First-principles data

crystal & space group & method & result \\
\hline
Ca1 S6 Ta3 & P6$_{3}$/mcm, #193 & r2SCAN meta-GGA & average volume of calcium atoms by Bader partitioning 14.1 Å^3; average volume of tantalum atoms by Bader partitioning 13.1 Å^3; average volume of sulfur atoms by Bader partitioning 25.6 Å^3 \\
ScCo3GeC & P6/mmm & r2SCAN meta-GGA & average volume of scandium atoms by Bader partitioning 10.7 Å^3; average volume of cobalt atoms by Bader partitioning 11.7 Å^3; average volume of germanium atoms by Bader partitioning 15.0 Å^3; average volume of carbon atoms by Bader partitioning 8.1 Å^3 \\
Ge4 Pd4 Tm3 & Immm, #71 & r2SCAN meta-GGA & average volume of thulium atoms by Bader partitioning 15.2 Å^3; average volume of palladium atoms by Bader partitioning 19.1 Å^3; average volume of germanium atoms by Bader partitioning 19.3 Å^3 \\
B2 Co5 Sc2 Si1 & P4/mbm, #127 & r2SCAN meta-GGA & average volume of scandium atoms by Bader partitioning 9.2 Å^3; average volume of cobalt atoms by Bader partitioning 11.9 Å^3; average volume of silicon atoms by Bader partitioning 13.0 Å^3; average volume of boron atoms by Bader partitioning 8.2 Å^3 \\
Cu1 Rh4 Sn3 Sr2 & P-4m2, #115 & r2SCAN meta-GGA & average volume of strontium atoms by Bader partitioning 18.5 Å^3; average volume of rhodium atoms by Bader partitioning 23.2 Å^3; average volume of copper atoms by Bader partitioning 16.0 Å^3; average volume of tin atoms by Bader partitioning 21.9 Å^3 \\
Al1 Ca1 Ir2 Ta1 & I-4m2, #119 & r2SCAN meta-GGA & average volume of calcium atoms by Bader partitioning 13.3 Å^3; average volume of tantalum atoms by Bader partitioning 15.6 Å^3; average volume of iridium atoms by Bader partitioning 30.4 Å^3; average volume of aluminum atoms by Bader partitioning 6.5 Å^3 \\
Cu2 Ga1 In1 Se4 & I-4, #82 & r2SCAN meta-GGA & average volume of copper atoms by Bader partitioning 15.5 Å^3; average volume of indium atoms by Bader partitioning 20.9 Å^3; average volume of gallium atoms by Bader partitioning 15.0 Å^3; average volume of selenium atoms by Bader partitioning 29.6 Å^3 \\
Bi1 La1 O6 Ra1 Sr1 & P-1, #2 & r2SCAN meta-GGA & average volume of radium atoms by Bader partitioning 26.4 Å^3; average volume of strontium atoms by Bader partitioning 18.5 Å^3; average volume of lanthanum atoms by Bader partitioning 18.0 Å^3; average volume of bismuth atoms by Bader partitioning 12.5 Å^3; average volume of oxygen atoms by Bader partitioning 15.5 Å^3 \\
Br4 Hg1 Sr1 & I4$_{1}$/a, #88 & r2SCAN+rVV10 & average volume of strontium atoms by Bader partitioning 19.3 Å^3; average volume of mercury atoms by Bader partitioning 23.4 Å^3; average volume of bromine atoms by Bader partitioning 36.6 Å^3 \\
Ba1 Ga3 Pt5 & Cmcm, #63 & r2SCAN meta-GGA & average volume of barium atoms by Bader partitioning 25.6 Å^3; average volume of platinum atoms by Bader partitioning 21.3 Å^3; average volume of gallium atoms by Bader partitioning 12.7 Å^3 \\
La5C2I9 & P-1 & r2SCAN+rVV10 & average volume of lanthanum atoms by Bader partitioning 23.4 Å^3; average volume of carbon atoms by Bader partitioning 14.8 Å^3; average volume of iodine atoms by Bader partitioning 46.6 Å^3 \\
Ba2 Ir1 O6 Th1 & Fm-3m, #225 & r2SCAN meta-GGA & average volume of barium atoms by Bader partitioning 23.4 Å^3; average volume of thorium atoms by Bader partitioning 16.8 Å^3; average volume of iridium atoms by Bader partitioning 11.9 Å^3; average volume of oxygen atoms by Bader partitioning 13.4 Å^3 \\
Br1 O4 Rb1 & Pnma, #62 & r2SCAN meta-GGA & average volume of rubidium atoms by Bader partitioning 26.0 Å^3; average volume of bromine atoms by Bader partitioning 9.4 Å^3; average volume of oxygen atoms by Bader partitioning 18.2 Å^3 \\
Y2MgAu4Si3 & P-4m2 & r2SCAN meta-GGA & average volume of yttrium atoms by Bader partitioning 15.9 Å^3; average volume of magnesium atoms by Bader partitioning 5.7 Å^3; average volume of gold atoms by Bader partitioning 25.7 Å^3; average volume of silicon atoms by Bader partitioning 16.6 Å^3 \\
Hf3 Mg1 Mn2 & P4/mmm, #123 & r2SCAN meta-GGA & average volume of magnesium atoms by Bader partitioning 10.6 Å^3; average volume of hafnium atoms by Bader partitioning 19.2 Å^3; average volume of manganese atoms by Bader partitioning 19.0 Å^3 \\
As1 F5 K2 O1 & I4mm, #107 & r2SCAN meta-GGA & average volume of potassium atoms by Bader partitioning 19.1 Å^3; average volume of arsenic atoms by Bader partitioning 5.5 Å^3; average volume of oxygen atoms by Bader partitioning 17.2 Å^3; average volume of fluorine atoms by Bader partitioning 15.0 Å^3 \\
Ba5P2O2 & Ima2 & r2SCAN+rVV10 & average volume of barium atoms by Bader partitioning 29.2 Å^3; average volume of phosphorus atoms by Bader partitioning 46.4 Å^3; average volume of oxygen atoms by Bader partitioning 18.6 Å^3 \\
CoRh2Ge4 & C2/m & r2SCAN meta-GGA & average volume of cobalt atoms by Bader partitioning 12.0 Å^3; average volume of rhodium atoms by Bader partitioning 17.4 Å^3; average volume of germanium atoms by Bader partitioning 16.4 Å^3 \\
Y2Sc4Ge3O2 & I4/mmm & r2SCAN meta-GGA & average volume of yttrium atoms by Bader partitioning 16.8 Å^3; average volume of scandium atoms by Bader partitioning 11.1 Å^3; average volume of germanium atoms by Bader partitioning 34.4 Å^3; average volume of oxygen atoms by Bader partitioning 13.1 Å^3 \\
Sb1 Sn3 Te2 & Immm, #71 & r2SCAN+rVV10 & average volume of tin atoms by Bader partitioning 25.5 Å^3; average volume of antimony atoms by Bader partitioning 33.1 Å^3; average volume of tellurium atoms by Bader partitioning 36.0 Å^3 \\
K3 O12 U4 & R-3m, #166 & r2SCAN+U & average volume of potassium atoms by Bader partitioning 17.9 Å^3; average volume of uranium atoms by Bader partitioning 15.3 Å^3; average volume of oxygen atoms by Bader partitioning 15.8 Å^3 \\
Co1 Ga3 Lu2 & P-3m1, #164 & r2SCAN meta-GGA & average volume of lutetium atoms by Bader partitioning 15.2 Å^3; average volume of cobalt atoms by Bader partitioning 17.1 Å^3; average volume of gallium atoms by Bader partitioning 20.1 Å^3 \\
Cu1 Pb1 S3 Sc1 & Cmcm, #63 & r2SCAN meta-GGA & average volume of lead atoms by Bader partitioning 22.8 Å^3; average volume of copper atoms by Bader partitioning 12.2 Å^3; average volume of scandium atoms by Bader partitioning 10.2 Å^3; average volume of sulfur atoms by Bader partitioning 24.9 Å^3 \\
Am1 K1 Mn1 O6 W1 & P2$_{1}$, #4 & r2SCAN+U & average volume of potassium atoms by Bader partitioning 16.5 Å^3; average volume of manganese atoms by Bader partitioning 9.8 Å^3; average volume of americium atoms by Bader partitioning 16.9 Å^3; average volume of tungsten atoms by Bader partitioning 8.6 Å^3; average volume of oxygen atoms by Bader partitioning 12.8 Å^3 \\
Hg1 In2 Se2 Te2 & P1, #1 & r2SCAN+rVV10 & average volume of mercury atoms by Bader partitioning 28.0 Å^3; average volume of indium atoms by Bader partitioning 22.8 Å^3; average volume of tellurium atoms by Bader partitioning 40.4 Å^3; average volume of selenium atoms by Bader partitioning 34.3 Å^3 \\
Ru1 Si1 Ti1 & Pnma, #62 & r2SCAN meta-GGA & average volume of titanium atoms by Bader partitioning 10.1 Å^3; average volume of ruthenium atoms by Bader partitioning 19.4 Å^3; average volume of silicon atoms by Bader partitioning 13.8 Å^3 \\
C1 La3 Mg1 & Pm-3m, #221 & r2SCAN meta-GGA & average volume of lanthanum atoms by Bader partitioning 29.5 Å^3; average volume of magnesium atoms by Bader partitioning 41.3 Å^3; average volume of carbon atoms by Bader partitioning 19.2 Å^3 \\
Ca2 La1 Rh1 & Pnma, #62 & r2SCAN meta-GGA & average volume of calcium atoms by Bader partitioning 18.9 Å^3; average volume of lanthanum atoms by Bader partitioning 41.7 Å^3; average volume of rhodium atoms by Bader partitioning 46.2 Å^3 \\
Hf1 Sb1 Ti1 & Pnma, #62 & r2SCAN meta-GGA & average volume of hafnium atoms by Bader partitioning 17.7 Å^3; average volume of titanium atoms by Bader partitioning 13.6 Å^3; average volume of antimony atoms by Bader partitioning 29.2 Å^3 \\
As1 Au1 Y2 & Cmcm, #63 & r2SCAN meta-GGA & average volume of yttrium atoms by Bader partitioning 16.0 Å^3; average volume of gold atoms by Bader partitioning 32.6 Å^3; average volume of arsenic atoms by Bader partitioning 33.6 Å^3 \\
O7 Rb2 Si2 Zr1 & P2$_{1}$/m, #11 & r2SCAN meta-GGA & average volume of rubidium atoms by Bader partitioning 24.0 Å^3; average volume of zirconium atoms by Bader partitioning 10.1 Å^3; average volume of silicon atoms by Bader partitioning 2.8 Å^3; average volume of oxygen atoms by Bader partitioning 16.1 Å^3 \\
Ce1 La2 Na3 Te6 & C2/m, #12 & r2SCAN+rVV10 & average volume of sodium atoms by Bader partitioning 10.3 Å^3; average volume of lanthanum atoms by Bader partitioning 23.5 Å^3; average volume of cerium atoms by Bader partitioning 22.8 Å^3; average volume of tellurium atoms by Bader partitioning 51.0 Å^3 \\